| Formula | Space group | Case | Functional | Remark | Result |
|---|---|---|---|---|---|
| amorphous In-Ga-Zn-O (In:Ga:Zn = 1:4:1) | - | O atom (bonded to 3 Ga; 3.68 Å from the defect) at an O vacancy holding two H (charge 0; as two H on metals; the missing O was bonded to 1 In, 1 Ga and 2 Zn; nearest metals Zn at 1.9 Å, Zn at 2.0 Å, In at 2.2 Å, Ga at 2.3 Å and Ga at 3.6 Å) | LAK on r²SCAN geometries | such values missed their lab check; a learned potential made the glass; includes a lasting rearrangement of the glass | electric quadrupole coupling constant C_Q of the O-17 nucleus 3.22 MHz |
| amorphous Si<sub>3</sub>N<sub>4</sub> slab with 4.3 F/nm² and 4.3 NH/nm² on its surface | - | O atom (in O2; bonded to O, and to Si of the surface) of reacted O2 (split into O (on N) and O (on Si)), coverage 0.86 per nm² | HSE06 ΔSCF on r²SCAN+rVV10 geometries | its lab check passed, but had no case like this; one small patch, and a learned potential made the glass; the surface is metastable, as it has a lower form; other products may be lower; less sure, as electrons probably drifted into a level that the hole pulls down | binding energy E<sub>b</sub> of the oxygen 1s level with respect to the vacuum level of the surface without adsorbates (calibrated to one measured line) 536.32 eV |
| crystalline GaSb (F-43m) containing 6.25 Be_Ga impurities per hundred Ga sites (1.1×10²¹ cm⁻³) | - | periodic array of neutral dopants, at the undoped r2SCAN+rVV10 lattice, no spin-orbit coupling | HSE06 on r²SCAN geometries | this method missed its lab check | Burstein–Moss shift of the undoped host at the same hole concentration in the rigid-band approximation 0.694 eV; m<sub>opt</sub> (pristine host, rigid-band model, equal hole density) 0.349 mₑ; unscreened plasma frequency ħω_p (rigid-band model of the undoped host, same hole density) 2.08 eV |
| hafnium zirconate (HfZrO<sub>4</sub>) | Pc | yttrium–scandium complex (YZr–ScHf), an ordered alloy, in its lowest form at each charge | DD-r²SCAN | not checked against measurements | lowest principal value of the force dipole tensor at defect charge q = 0 (positive when it dilates the crystal) 8.0 eV; second-largest principal component of the elastic dipole tensor for charge state 0 (positive if the defect expands the lattice) 17.9 eV; elastic dipole tensor, max. principal value (q = 0, > 0 for expansion) 20.5 eV |
| hydroxylated (101) face of α-cristobalite SiO<sub>2</sub> with 4.9 OH nm⁻² present as single silanols | - | band of the bend of OH bonded to Si (mixed with the Si-O stretch of OH bonded to Si; motion of the slab's own bonds; the higher in wavenumber of 2 such; one mode per cell) at the reacting site before the step O-SiMe3* + AlMe2(OiPr) → O-AlMe(OiPr)* + SiMe4 (earlier: SiMe3(NMe2) binds at O-H and loses NMe2 as HNMe2), 1.6 nm² cell | PBEsol | such values missed their lab check in r2SCAN+rVV10 | harmonic vibrational frequency 988 cm^-1 |
| amorphous In-Ga-Zn-O (In:Ga:Zn = 1:3:6) | - | Zn atom (bonded to 4 O at 1.92 to 2.06 Å), defect-free, quenched sample 8 | HSE06 on r²SCAN geometries | such values missed their lab check; a learned potential made the glass | electric quadrupole interaction constant C_Q(⁶⁷Zn) -20.6 MHz |
| H-terminated Ge(100)-(2×1) with one H per dimer atom | - | reaction Ge-H* + SiH2Cl2 → Ge-Cl* + SiH3Cl (ligand's swap with surface hydrogen), 1.28 nm² cell | r²SCAN+rVV10 | not checked against measurements | ΔE‡ (from the adsorbed state) 1.34 eV; transition state energy with respect to the isolated reactants 1.05 eV; activation energy of the reverse reaction starting from the adsorbed products 1.15 eV; energetic span δE, max(E<sub>j</sub> − E<sub>i</sub>) with state j after state i, desorption included 1.34 eV |
| Si(100)-2×1 slab with one OH on every dimer atom on one side of the row and one H on every dimer atom on the other | - | reaction O-H* + Ta(NMe2)5 → O-Ta(NMe2)4* + HNMe2 (first ligand exchange), 1.18 nm² cell | HSE06-D3(BJ)//r²SCAN+rVV10 with a ωB97M-V cluster correction | not checked against measurements | adsorption energy E<sub>ads</sub> of the reactant (negative = exothermic) -1.05 eV; ΔE<sub>rxn</sub> (separated reactants → separated products) -1.48 eV; ΔE<sub>rxn</sub> from separated reactants to products still adsorbed on the surface -2.50 eV; desorption energy E<sub>des</sub> of the gaseous product 1.02 eV |